DFT results

hexagonal nickel monoselenide, Co replacing Ni, 1 out of 16 by PBE → density of states within about 0.4 eV of the Fermi level 0.731 states/eV per atom
trigonal ordered Sn0.5Ge0.5Sb in P-3m1, trigonal by PBEsol → density of states within about 0.4 eV of the Fermi level 0.489 states/eV per atom
orthorhombic RuNbO4 in Cmmm, orthorhombic, N replacing O (next to 2 Nb and 1 Ru), 1 out of 16 by PBEsol → density of states within about 0.4 eV of the Fermi level 0.629 states/eV per atom
orthorhombic PbSiGe2 in Pmn21, orthorhombic, Bi replacing Pb, doped with 12.5% bismuth by PBE → density of states within about 0.4 eV of the Fermi level 0.191 states/eV per atom
tetragonal Si2GeC in P-4m2, tetragonal by PBE → density of states within about 0.4 eV of the Fermi level 0.208 states/eV per atom
Hf4C3N in Pm-3m by TPSS → density of states within about 0.4 eV of the Fermi level 0.192 states/eV per atom
cubic Laves phase HfFe2 by PW91 → density of states within about 0.4 eV of the Fermi level 0.814 states/eV per atom, spin polarisation near the Fermi level -8.31 %, largest spin moment on one atom 1.876 μB
purple plague (gold dialuminide) in Fm-3m, cubic by r2SCAN (remark: doubtful) → density of states within about 0.4 eV of the Fermi level 0.323 states/eV per atom
orthorhombic HfZrS3O in Amm2, orthorhombic by PBE → density of states within about 0.4 eV of the Fermi level 0.065 states/eV per atom
WTaS3Se in P3m1 by LDA → density of states within about 0.4 eV of the Fermi level 0.352 states/eV per atom
tetragonal Co3NiSi8 in I4/mmm, tetragonal, neutral Ni self-interstitial, cell size N_atoms = 24 by PBE → density of states within about 0.4 eV of the Fermi level 0.221 states/eV per atom
MoSiC2 in P-4m2, P substituting for Mo, 1 in 8 by WC → density of states within about 0.4 eV of the Fermi level 0.614 states/eV per atom